Computed values

When Li at the Mg position in monoclinic MgCdZn4O6 (No. 6) (1 in 4) is calculated with PET-OMat-S+D3(BJ) (machine-learned potential), the substitutional energy is 2.36 eV.
We ran r2SCAN+rVV10 on Bi4Sb2Se4Te5 (Cm) and found that its theoretical minimum direct band gap is 0.514 eV.
We ran PBEsol on orthorhombic BaY2NiO5 (100) (No. 71) (5.6 Å film) (remark: not the ground state; doubtful: the cells may be in different spin or electronic states, so their differences needn't come from the stated change) and found that its density of states within about 0.2 eV of the Fermi energy is 0.228 states/eV per atom and its spin polarization near the Fermi level is -8.09 %.
When orthorhombic V3CrMn (001) (No. 63) (4.0 Å film) is calculated with r2SCAN+rVV10, the specific surface energy is 3.47 J/m2.
We ran PBEsol on a slab cut parallel to the (110) plane of NiAlP (about 12 Å thick (on the ordered crystal's own axes)) and found that its work function is 4.48 eV.
When triclinic CsHg2TlTe3Se (No. 1) is calculated with PET-MAD-S 1.6+D3(BJ) (machine-learned potential), the Hill-averaged shear modulus G_H is 7.76 GPa, the aggregate Young's modulus Y (VRH) is 19.68 GPa, the maximum zone-centre phonon frequency ω_max of the modelled cell is 221.6 cm⁻¹, the formation energy referenced to the I222 phases of CsHg2TlTe4 and CsHg2TlSe4 is 3.681 meV per atom, the polycrystalline Poisson's ratio ν (Hill average) is 0.269 and the v_L (polycrystal) is 1.958 km s⁻¹.
We ran HSE06 on tetragonal Ta5Nb4Pd (101) (No. 123) (12.8 Å film) and found that its work function is 3.50 eV.
When orthorhombic In2AlN2P (010) (No. 44) (5.0 Å film) is calculated with LDA, the density of states within about 0.2 eV of the Fermi energy is 0.208 states/eV per atom.
We ran r2SCAN+SOC on monoclinic Pd7Cu2 (No. 12) and found that its volume per atom is 14.2 Å^3/atom.
When triclinic ordered Mg0.5Cd0.25Hg0.25Te0.75Se0.25 (No. 1) is calculated with r2SCAN, the avg. distance from Se to its 4 NNs is 2.651 angstrom.
We ran TASK on Ca substituting for Zr in ZrS3 (P21/m) (1 in 8) and found that its total spin magnetic moment of the cell is 2 μB and its highest spin moment of any atom is 0.222 μB.
We ran r2SCAN on Pt2Pd (I4/mmm) and found that its density of states within about 0.4 eV of the Fermi energy is 1.503 states/eV per atom.
We ran r2SCAN on Cu substituting for Au in Mn2AuS4 (Fd-3m) (1 in 4) and found that its density of states within about 0.4 eV of the Fermi energy is 0.516 states/eV per atom, its spin polarization near the Fermi level is 19.86 %, its total spin magnetic moment of the cell is 25.99 μB and its highest spin moment of any atom is 3.290 μB.
We ran HSE06 on rhombohedral MgNi2Cu3 (No. 166) and found that its theoretical energy gap is 0.00 eV.
When orthorhombic Hg3STe2 (100) (No. 36) (6.7 Å film) is calculated with HSE06, the theoretical energy gap is 1.87 eV.
We ran PBEsol+DMFT on monoclinic Mn5Fe2 (001) (No. 15) (9.4 Å film) and found that its theoretical energy gap is 0.00 eV.
When a neutral S vacancy (site 5 of 6) in trigonal ordered SnS1.2Se0.8 (No. 156) (45-atom cell, from the pure elements) is calculated with HSE06+D3(BJ) (remark: doubtful: it includes the strain energy of another functional's geometry), the formation energy E_f is 1.87 eV.
We ran MACE-MPA-0+D3(BJ) (machine-learned potential) on a nanosheet of monoclinic TeAsI (No. 11) (1 layer) and found that its E_f is -0.19 eV atom⁻¹.
When orthorhombic Ga3NPSb (No. 44) is calculated with HSE06 (remark: doubtful: it includes the strain energy of another functional's geometry), the E_f is -0.06 eV atom⁻¹.
When Zn at the Al position (next to 10 Al) in triclinic LaMnAl11 (No. 2) (1 in 22) is calculated with r2SCAN, the lattice parameter a is 5.202 angstrom, the unit-cell edge length b is 6.860 angstrom, the cell parameter along the c axis is 7.063 angstrom, the ⟨d_NN⟩ (dopant site, 10-fold coordination) is 2.750 angstrom and the volume change per atom is -0.638 %.
We ran PBEsol on monoclinic ScBiS3 (No. 11) and found that its volume per atom is 24.9 Å^3/atom.
We ran rVV10 on monoclinic ZrTeSe4 (No. 12) and found that its incompressibility is 33 GPa.
When trigonal Mg7In2 (11-20) (No. 162) (11.0 Å film) is calculated with PBEsol, the specific surface energy is 0.72 J/m2.
We ran PBEsol on triclinic LiC2HO2 (010) (No. 2) (14.1 Å film) and found that its VBM depth below vacuum is 6.29 eV.